DFT results

Task: estimate the r²SCAN+rVV10 result for the etch step (*Ge)GeF3 + H2O(g) → *GeH + GeF3(OH)(g) (H2O breaking the last Ge-Ge back bond; once the site has reacted with 2 F2) on (110)-oriented germanium in which every top surface atom carries one F atom (A$_{cell}$ = 1.36 nm²) (remark: its k-points omit Γ, so the gap may be too wide; may include the relief of strain in an etched pit; other bonds change too).
Answer: computed gap of the thin slab with its surface states (after the step, with any gaseous product gone) 2.04 eV

Task: estimate the HSE06-D3(BJ)//r²SCAN+rVV10 result for the etch step (*O)3SiF + HF(g) + H2O(g) → (*O)2SiF2 + *OH + H2O(g) (HF breaking the Si-O back bond, with H2O as the proton's relay; biaxially strained by -2%) on α-cristobalite SiO$_2$ cut along the (101) plane and hydroxylated to 4.9 Q³ Si–OH groups per nm² (A$_{cell}$ = 1.57 nm²).
Answer: computed gap of the thin slab with its surface states (before the step) 7.83 eV, highest occupied level of the slab (before the step, relative to vacuum) -9.21 eV, lowest unoccupied level of the slab (before the step, relative to vacuum) -1.37 eV, computed gap of the thin slab with its surface states (after the step, with any gaseous product gone) 7.57 eV, highest occupied level of the slab (after the step, with any gaseous product gone, relative to vacuum) -9.04 eV and lowest unoccupied level of the slab (after the step, with any gaseous product gone, relative to vacuum) -1.46 eV

Task: estimate the HSE06-D3(BJ)//r²SCAN+rVV10 result for the etch step (*Si)(*SiF)SiF2 + F2(g) → (*SiF)SiF3 + *SiF (F2 breaking the Si-Si back bond; once the site has reacted with 1 F2) on Si(110), with one F on each top Si atom (1.25 nm² cell) (remark: its k-points omit Γ, so the gap may be too wide).
Answer: computed gap of the thin slab with its surface states (before the step) 2.45 eV, highest occupied level of the slab (before the step, relative to vacuum) -7.45 eV, lowest unoccupied level of the slab (before the step, relative to vacuum) -4.99 eV, computed gap of the thin slab with its surface states (after the step, with any gaseous product gone) 2.45 eV, highest occupied level of the slab (after the step, with any gaseous product gone, relative to vacuum) -7.57 eV and lowest unoccupied level of the slab (after the step, with any gaseous product gone, relative to vacuum) -5.12 eV